DFT results

amorphous InGaZnO4, In atom (bonded to 6 O; 2.97 Å from the defect) at interstitial H (charge +1; as a hydroxyl; nearest metals Zn at 2.5 Å, In at 2.6 Å, Ga at 3.0 Å, In at 3.0 Å and In at 3.2 Å); DFT (r2SCAN) (remark: such values missed their lab check, which had only other elements; a learned potential made the glass; includes a lasting rearrangement of the glass); quadrupole coupling C_Q of ¹¹⁵In -161 MHz; field-gradient asymmetry η 0.70
symmetric Σ = 11 [1-10] tilt boundary on the (113) plane of b.c.c. W; DFT (r2SCAN) (remark: this method missed its lab check); grain boundary energy 2.600 J/m²; excess volume per area 0.32 Å
the reaction CH2OH* → HCHO* + H* on Si-terminated IrSi(011) (axes b < a < c); harmonic transition-state theory on RPBE//rev-vdW-DF2; log10 of the forward rate constant in s⁻¹ (200 °C) 8.7; log10 of the forward rate constant in s⁻¹ (300 °C) 9.3; log10 of the forward rate constant in s⁻¹ (400 °C) 9.8; log10 of the backward rate constant in s⁻¹ (300 °C, per site at unit coverages) 2.9
α-Al2O3, P replacing O, total magnetic moment 0 μB for q = +7 and 1 μB for q = +6; DD-r2SCAN (remark: it has rearranged away from the named sites; one charge is never the lowest (negative U); the same atoms are lower as another defect; an unsure charge correction; such values missed their lab check); vertical emission energy if radiative (electron capture at charge +7) 3.95 eV; vertical photoionization energy (electron release from charge +6) 7.62 eV; vertical emission energy if radiative (hole capture at charge +6) 2.53 eV; vertical photoionization energy (hole release from charge +7) 6.20 eV
stack of two antiparallel PtS2 monolayers slipping from the AbC AcB to the AbC BaC stacking sequence, strain: -2% biaxial, stacking order: bottom → top, anions: uppercase; DFT (LDA) (remark: not checked against measurements); 2D elastic constant C11 of one layer 92.2 N/m; 2D elastic constant C12 of one layer 30.0 N/m
Sn at the Σ3 symmetric tilt GB (coherent twin, plane (112), axis [1-10]) in bcc Mo, replacing Mo, 1.37 solute atoms per nm²; PBEsol + Landauer transport (remark: the same calculation in r2SCAN missed its lab check on pure metals' clean boundaries; may not be converged); specific resistance added to the clean boundary's 0.158 fΩ m²; specific resistance 0.806 fΩ m²; mean electron reflection probability 50.0 %; Landauer conductance per area 0.6204 ×10¹⁵ S/m²
MnP-type NiSi, Cr–vacancy complex (Cr_Ni–V_Ni), ground-state configuration along the migration path; DFT (r2SCAN) (remark: a rival form or path lies close; not checked against measurements); relaxation volume 0.2 Å³
Cu2O(100) with 5.6 bridging OH/nm² (model of native copper oxide), reaction O-H* + MoCl5 → O-MoCl4* + HCl at a full inhibitor layer of bis(dimethylamino)dimethylsilane (bound by SiMe2(NMe2)2 + H* → SiC4H12N* + C2H7N; 1.4 per nm²), 1.43 nm² surface unit cell, gas-phase pressure of 10 Pa; transition-state theory on optB88-vdW//r2SCAN+rVV10 (remark: not checked against measurements; with estimated vibrations); Arrhenius activation energy of desorption of the gaseous product (400 °C) 0.41 eV; log10 of the rate constant of desorption of the gaseous product in s⁻¹ (400 °C) 12.4
V_O–2F complex near the a-Al2O3/bixbyite In2O3(001) interface, 0.0 Å deep in bixbyite-phase In2O3, relative to interface 1; hybrid DFT (HSE06) (remark: one site in one model; shallow levels aren't counted); stable charge across the gap of bixbyite In2O3 0.00 e
gas-phase reaction IrCp(cod) + NH3 → Ir(NH2)(cod) + CpH, cod: 1,5-cyclooctadiene; ωB97M-V (remark: not checked against measurements; the saddle lies below the separated products; the barrier from the reactants' complex may be much higher); activation enthalpy at 298 K (one step, from separated reactants) 150.4 kJ/mol; Gibbs energy of activation at 298 K and 1 bar (one step, from separated reactants) 200 kJ/mol; Gibbs energy of activation at 500 K and 1 bar (one step, from separated reactants) 233 kJ/mol; Gibbs energy of activation at 700 K and 1 bar (one step, from separated reactants) 267 kJ/mol; activation entropy at 298 K and 1 bar (one step, from separated reactants) -166 J/(mol K)
cubic diamond (C), F on a lattice site, charge -1, spin 1, about C3v symmetry, nucleus: F with 1 C at 1.33 Å, part of the defect, 2.02 Å from the atom with the most spin; hybrid DFT (HSE06); net spin on the atom (in its Voronoi cell) 0.128 electrons; net s spin on the atom (in its PAW sphere) -0.001 electrons; net p spin on the atom (in its PAW sphere) 0.101 electrons
solid Zn(C14H24N)(C5Me5) (C14H24N has SMILES Cc1c(C)c(C)[c-](CCCN(C)C)c1C), molecular solid, space group: P21/c, formula units per primitive cell: 4; PBE0-D4//rev-vdW-DF2 (remark: the same calculation in rev-vdW-DF2 missed its lab check on differences between like compounds); static sublimation energy (no vibrations) 121.3 kJ/mol; sublimation enthalpy at 298 K (estimated as the static energy minus 2RT) 116.4 kJ/mol; D4 dispersion part of the static sublimation energy 133.9 kJ/mol
α-quartz SiO2, interstitial Pd atom; DD-RSH-CAM (remark: a lower state may be missing; less sure for a partly filled d or f shell; the host's gap may be too wide; this method missed its lab check); transition level above valence band (+2/+1) 3.05 eV; transition level below conduction band (+2/+1) 7.88 eV; transition level above valence band (+1/0) 6.83 eV; transition level below conduction band (+1/0) 4.10 eV
gas-phase reaction Zn(C2H5)I → ZnI + C2H5; PBE0-D3(BJ) (remark: not checked against measurements); reaction enthalpy at 298 K 261.4 kJ/mol; reaction entropy at 298 K and 1 bar 171 J/(mol K)
abstraction ZrF4(g) + SiH3(g) → ZrF3(g) + SiH3F(g); ωB97M-V//ωB97X-D3(BJ) (remark: this method missed its lab check on activation energies); activation enthalpy at 298 K (from separated reactants, doublet path) 34.4 kJ/mol
adsorbed SiClF on Si-terminated TaSi2(10-12); RPBE//rev-vdW-DF2 (remark: the same calculation in rev-vdW-DF2 missed its lab check); formation energy (against HF(g), SiH4(g), HCl(g) and H2(g)) -1.82 eV
amorphous In-Ga-Zn-O (In:Ga:Zn = 1:3:2), O atom (neighbours Ga at 1.90 Å (which has 4 O), Ga at 2.04 Å (5 O), Zn at 2.05 Å (4 O); 2.38 Å from the defect) at an O vacancy (charge +2; the missing O was bonded to 2 In, 1 Ga and 1 Zn; nearest metals In at 2.1 Å, Ga at 2.2 Å, Zn at 2.5 Å, Zn at 3.6 Å and In at 3.6 Å); r2SCAN ΔSCF (remark: not checked against measurements; a learned potential made the glass; without the cell's charged background, about 0.2 eV higher per unit of positive charge); core-level O 1s binding-energy shift (relative to its element's mean in the defect-free film) 0.14 eV
cristobalite-like GeSe2 (space group #122), Br replacing Se; hybrid DFT (HSE06) (remark: the host's gap may be too narrow; this method missed its lab check); transition level above valence band (+1/-1) 1.44 eV; transition level below conduction band (+1/-1) 1.03 eV
the reaction Al(CH3)2* + RhF6* → Al(CH3)2F* + RhF5* on Rh(111); rev-vdW-DF2 (remark: this method puts whole depositions too far uphill); reaction energy (each species adsorbed separately) -2.58 eV
amorphous In-Ga-Zn oxide (In:Ga:Zn = 2:3:1), O atom (of a hydroxyl; neighbours In at 2.14 Å (which has 5 O), In at 2.31 Å (6 O), In at 2.38 Å (6 O); H at 0.977 Å; 0.98 Å from the defect) at an O vacancy holding two H (charge +2; as one H on metal and a hydroxyl; the missing O was bonded to 2 In, 1 Ga and 1 Zn; nearest metals Ga at 1.8 Å, In at 2.2 Å, Zn at 2.5 Å, In at 2.5 Å and In at 3.6 Å); HSE06 ΔSCF on r2SCAN geometries (remark: a learned potential made the glass; without the cell's charged background, about 0.2 eV higher per unit of positive charge); core-level O 1s binding-energy shift (relative to its element's mean in the defect-free film) 1.51 eV
Rh_Ru substitutional defect in amorphous Ru46W28N26, averaged over sites; RPBE on r2SCAN geometries (remark: not checked against measurements; a learned potential made the glass; only 2 sites gave a value); substitution energy (against bulk Rh and bulk Ru) -0.03 eV
Si on Al's site in a stack of amorphous Al2O3 between TiN(001) electrodes, 3.0 Å from the electrode surface plane at interface 1, coordinated by 4 O, 8.6×10¹³ cm⁻²; DFT (r2SCAN) (remark: one site in one model; includes a wider rearrangement of the stack; not checked against measurements); formation energy at the electrode's Fermi level (against Si and fcc Al) 2.49 eV
layered hexagonal (held flat) GaN with Zn on 8.33% of the cation sites and Hf on 8.33% of the cation sites, stress-free, one quasi-random Ga40Zn4Hf4N48 cell; DFT (LDA) (remark: not checked against measurements); lattice constant a 3.318 Å; lattice constant c 4.673 Å
Ni(CH3C(O)CC(CH3)O)* → Ni* + CH3C(O)CC(CH3)O* over the Al/Ni-terminated NiAl (110) surface; r2SCAN+rVV10//rev-vdW-DF2 (remark: this method puts whole depositions too far uphill); reaction energy (each species adsorbed separately) 0.36 eV